First-principles data

Rb4Hg2O (rubidium mercury oxide) (C2/m), (110) surface plane, film 4.1 angstroms in thickness; HISS; calculated bandgap energy 0.00 eV
CGeTi2 (R-3m); HSE06; N(E) within ~0.4 eV of E_F 0.422 states/eV per atom
AsS5Sc6 (C2/m); HSE06; mean atomic volume 17.9 A^3/atom
Y2PTe (R-3m), (11-20) surface, 4.1 Å film; HSE06; work function 2.92 eV